InGaAlAs3 (space group P3m1) was studied in HSE06, where its calculated E_gap equals 0.79 eV.
NiSbSe4 (space group P2/m) was studied in PBEsol, where its E_form equals -0.20 eV atom⁻¹.
Within PBE, In2GeSiO7 (space group Cm) (+2.4% biaxial strain in the (001) plane) is found to have a strain energy E_s of 7.088 meV per atom and a mean in-plane stress (negative in compression) of 3.855 GPa.
Within GW (G0W0 from PBE), ordered AlP0.5As0.5 (space group Pmn2_1) (+0.8% biaxial strain in the (001) plane) is found to have a calculated E_gap of 2.39 eV.
Mg4ZnSe5 (space group I4/m) was studied in PBE, where its softest optical mode frequency at q = 0 (negative if unstable) equals -27.50 1/cm.
Within MACE-MPA-0 (machine-learned potential), LaScCO (space group R3m) is found to have a polycrystalline shear modulus in the Voigt-Reuss-Hill approximation of 62.36 GPa, an aggregate Young's modulus Y (VRH) of 157.9 GPa, an elastic stiffness c11 of 182.9 GPa, an elastic stiffness c12 of 56.96 GPa, an elastic stiffness c13 of 74.19 GPa and an elastic stiffness c33 of 251.7 GPa.
Within PBE, ScGa2AlO6 (space group R3) is found to have an E_form of -2.51 eV atom⁻¹.
Within PET-OMat-S (machine-learned potential), CdZn2Se3 (space group P6_3mc) is found to have a cell volume per atom of 25.7 A^3/atom.
Within PBE, Co3Pd2Ni2 (space group R3m) (+0.8% biaxial strain in the (0001) plane) is found to have a cell volume per atom of 12.5 A^3/atom.
Within MACE-MPA-0 (machine-learned potential), CaIn2C2 (space group P2/m) is found to have a B_0 of 66 GPa.
ordered Sc0.5In0.5N (space group P4/mmm) was studied in PBEsol, where its B_0 equals 194 GPa.
LiCuHgI4 (space group P222) was studied in PBE, where its hole conductivity effective mass (directional harmonic mean) equals 0.796 mₑ, its polycrystalline shear modulus in the Voigt-Reuss-Hill approximation equals 6.35 GPa and its aggregate Young's modulus Y (VRH) equals 16.44 GPa.